According to GGA-PBEsol, FeRu₂Ni₂Cu (space group C2) (remark: not the ground state) has a density of 10.45 g/cm³, a mean NN distance of 2.515 Å, a lattice parameter a of 4.394 Å, a b-axis length of 7.622 Å, a lattice parameter c of 4.379 Å and a conventional unit cell angle β of 107.9 deg.
At the MACE-MPA-0 (machine-learned potential) level, Cd substituting for Zn (site 3 of 3) in Ti2Zn5Sn (space group Pbam) (1 in 20) shows a substitution energy E_sub of 0.45 eV.
According to GGA-PBEsol, Cu substituting for Li in LiPd2 (space group Fd-3m) (1 in 8) has a substitution energy E_sub of 1.56 eV.
At the GGA-PBEsol level, the Pd₈Si₂P (1 1 0) surface (space group C2/m) (11.6 Å film) shows a work function of 4.64 eV.
At the vdW-DF-C09 level, a 2D sheet of Mg₂MnCl₆ (space group C2/m) (2 layers) shows a conduction band minimum below the vacuum level of 4.47 eV.
According to DFT-LDA, a neutral Zr interstitial in Ca2ZrPd9 (space group P4/mmm) (24-atom cell, from the pure elements) (remark: doubtful: it includes the strain energy of another functional's geometry) has an energy of formation of 0.11 eV.
According to HSE, Cu(Co) in BaCo₂P₄ (space group I4/mmm) (1 in 8) has a density of electronic states g(E) within roughly 0.4 eV on either side of the Fermi level of 0.367 states/eV per atom.
At the TM level, V(O)⁰ in HCuOF (space group P2₁/c) (32-atom cell, from the pure elements) (remark: doubtful: it includes the strain energy of another functional's geometry) shows an energy of formation of 3.62 eV.
According to SevenNet-0 (machine-learned potential), Mg₃Y₄Ru₂ (space group P2/m) has a cell volume per atom of 25.8 Å³/atom.
At the TM level, V(Ta)⁰ (next to 5 Se and 1 Te) in Ta₂Mo₂Se₅Te₃ (space group P1) (24-atom cell) shows a density of electronic states g(E) within roughly 0.4 eV on either side of the Fermi level of 0.319 states/eV per atom.
According to GAM, Al(Sb)⁰ (site 3 of 3) in InAl₅As₃Sb₃ (space group P3m1) (36-atom cell) (remark: doubtful: the moment doesn't fit the electron count, so bands are partly filled on this k-mesh) has a total spin magnetic moment of the cell of 0.667 Bohr magnetons and a largest on-site spin moment of 0.053 Bohr magnetons.
At the WC level, V(Ge)⁰ (site 2 of 2) in SrGe₂ (space group R-3m) (24-atom cell, Ge-rich) (remark: doubtful: it includes the strain energy of another functional's geometry) shows an energy of formation of 1.31 eV.
At the PET-MAD-S 1.6 (machine-learned potential) level, As substituting for S (site 2 of 5) in Pb8S5Se3 (space group Pm) (1 in 10) shows a substitution energy E_sub of 1.39 eV.
At the GGA-PBEsol level, the (001) surface of ferberite (FeWO4) (space group P2/c) (9.8 Å film) shows a largest on-site spin moment of 3.423 Bohr magnetons.
According to r²SCAN, the (110) surface of Y3Cu2Al (space group P4/mmm) (9.7 Å film) has a mean NN distance of 2.862 Å, a separation of the film's two opposite outermost atomic planes of 7.576 Å and a separation of the closest pair of atoms of 2.787 Å.
At the PET-OMat-S (machine-learned potential) level, K₂Rh₂SeS₃ (space group Cm) shows a formation energy per atom of -0.75 eV atom⁻¹.